Simulation summary

1. intermediate formed during Zn–Se scission of the ZnSe model cluster Zn(OH)(H$_{2}$O)$_{2}$-SeH by aqueous H$_{3}$PO$_{4}$, 3 further explicit waters, etchant at 1 mol/L, a path on which the metal first binds the new group; at this point: with the bond whole and a new group other than water on the metal: ωB97M-V/SMD//B3LYP-D4 Zn-Se Wiberg bond order (bond to the leaving group) 0.38, intrinsic atomic orbital charge on the central Zn 1.47 e, intrinsic atomic orbital charge on the leaving Se -0.74 e